First-principles data

1. orthorhombic CsO4I (Pnma), (001) surface, 7.2 Å film: HSE03+SOC calculated lowest direct band-gap energy E_dir 4.705 eV
2. BaPb2C2O6F2 (R-3m), sheet, 2 layers: HSE06 calculated lowest direct band-gap energy E_dir 5.317 eV
3. cotunnite hafnium oxide, (010) face, 9.9 Å film: HISS+SOC calculated lowest direct band-gap energy E_dir 6.346 eV [experiment: bulk HfO2 (phase not stated): smallest direct gap = 5.9 eV]
4. Pb₂HgS₂I₂ (#12): TM calculated lowest direct band-gap energy E_dir 2.400 eV
5. K2NiF4-type barium orthostannate, (100) face, 6.2 Å film: HSE06 calculated lowest direct band-gap energy E_dir 3.392 eV
6. CsRbPdSe₂ (#44), (010) face, 19.0 Å film: LDA calculated lowest direct band-gap energy E_dir 0.621 eV
7. BeZn₄S₅ (#119), (100) face, 3.7 Å film: sX-LDA calculated lowest direct band-gap energy E_dir 3.773 eV
8. Hf₃S₄Se₂ (#157), isolated sheet, 3 layers: HSE06+D3 calculated lowest direct band-gap energy E_dir 2.329 eV